Simulation summary

At the level of a mean-field microkinetic model on r2SCAN+rVV10//rev-vdW-DF2 (worse than guessing on published processes), thermal ALD of Ru on Ru(101̄1) using Ru(Me-amd)2(CO)₂ and HCOOH (doses: 10 Pa for 2 s then 100 Pa for 10 s, with 5 s purges, Me-amd: N,N'-dimethylacetamidinate) (remark: this model missed its lab check; the precursor already loosens a ligand as it lands; the model has no sink for the precursor's carbon, so any that stays limits growth; no sign that the precursor is stable) shows a top of the ALD temperature window over a 50 to 400 °C sweep of 400 °C.
At the level of a mean-field microkinetic model on rev-vdW-DF2 (worse than guessing on published processes), Ir(acac)3-based thermal ALD of iridium on iridium (100) with O₃ as the reactant gas (doses: 10 Pa for 2 s then 100 Pa for 10 s, with 5 s purges, acac: acetylacetonate) (remark: this model missed its lab check; the model has no sink for the precursor's carbon, so any that stays limits growth; no sign that the precursor is stable; saturation is unsure, as dense layers rebuild the surface; rests on which adsorbates are assumed to crowd each other; the precursor may go on decomposing, so the real window may end far lower; the film may be impure; near this end, the outcome rests on a by-product's vapour pressure, which is very unsure; near this end, etching may be this functional's error) shows a top of the ALD temperature window over a 50 to 400 °C sweep of 350 °C.
At the level of a mean-field microkinetic model on r2SCAN+rVV10//rev-vdW-DF2 (worse than guessing on published processes), thermal ALD of Cu on Cu(111) from Cu(hfac)2, then O3, then H2 (doses: 10 Pa for 2 s then 100 Pa for 10 s then 100 Pa for 10 s, with 5 s purges, hfac: hexafluoroacetylacetonate) (remark: this model missed its lab check; the precursor already loosens a ligand as it lands; the model has no sink for the precursor's carbon, so any that stays limits growth; no sign that the precursor is stable; saturation is unsure, as dense layers rebuild the surface; the window has gaps) shows a top of the ALD temperature window over a 50 to 400 °C sweep of 400 °C.